Computed values

C14H22CuN4 (space group P-1), at 0.5 GPa | PBEsol+SOC (remark: doubtful) | hole mass (harmonic mean over directions) 6.961 m_e
Au8InSn2 (space group C2/m), -0.75% biaxial strain in the (001) plane | DFT (LDA) | density of states within about 0.4 eV of the Fermi level 0.328 states/eV per atom